{"formula": "tetragonal strontium platinum germanide (SrPtGe₃)", "sg": "I4mm, tetragonal", "case": "-4.5% biaxial strain in the (001) plane", "xc": "rev-vdW-DF2", "cell volume per atom [Å3/atom]": 20.6}
{"formula": "tetragonal Sc₃IrZn₂ intermetallic", "sg": "I4/mmm, tetragonal", "case": "I4/mmm order with 56% unlike pairs", "xc": "PBEsol", "heat of formation [eV per atom]": -0.62}
{"formula": "B2 AlFe", "case": "+3% shear strain between [001] and [110]", "xc": "r2SCAN", "magnetic moment per atom [Bohr magnetons per atom]": 0.41}
{"formula": "rhombohedral NiSbSn", "sg": "R3̄m, rhombohedral", "case": "-1.5% biaxial strain in the (0001) plane", "xc": "PET-OMAD-S (machine-learned potential)", "strain-induced change in total energy [meV/atom]": 2.006, "half-trace of the in-plane stress tensor (compression negative) [GPa]": -1.078}
{"formula": "tetragonal Ta₅W₄Co intermetallic", "sg": "P4/mmm, tetragonal", "xc": "PBEsol", "heat of formation [eV per atom]": -0.10}
{"formula": "rhombohedral Ge₃N₈Si₃", "sg": "R3, rhombohedral", "xc": "LAK", "remark": "doubtful", "hole conductivity effective mass (directional harmonic mean) [m_0]": 1.531}
{"formula": "trigonal indium gallium phosphide (InGaP₂)", "sg": "P3m1, trigonal", "case": "+1.5% biaxial strain in the (0001) plane", "measured": "unstrained Ga0.5In0.5P (alloy, F-43m): band gap 1.9 eV (298 K, direct, random alloy (disordered Ga/In))", "xc": "HSE06", "calculated band gap Eg [eV]": 1.31}
{"formula": "TiNb2WCo2", "sg": "I4mm", "case": "+3% biaxial strain in the (001) plane", "xc": "HSE06", "cell volume per atom [Å3/atom]": 15.2}
{"formula": "trippkeite (As₂CuO₄)", "case": "+1.5% biaxial strain in the (110) plane", "xc": "r2SCAN+D3(BJ)", "remark": "doubtful", "hole conductivity effective mass (directional harmonic mean) [m_0]": 2.830}
{"formula": "RuCo7", "sg": "P-6m2", "xc": "PBEsol", "magnetic moment per atom [Bohr magnetons per atom]": 1.20}
{"formula": "BiIO", "case": "two-dimensional (2D) nanosheet", "xc": "rSCAN", "average electron effective mass [m_0]": 0.19}
{"formula": "Hf4NbWN6", "sg": "Amm2", "xc": "LDA", "DOS near EF (about ±0.4 eV) [states/eV per atom]": 0.324}